Computed values

Pb$_{5}$S$_{2}$Se$_{2}$Te (R$\bar{3}$m) | LAK (remark: doubtful: it includes the strain energy of another functional's geometry) | formation energy from the elements -0.64 eV/atom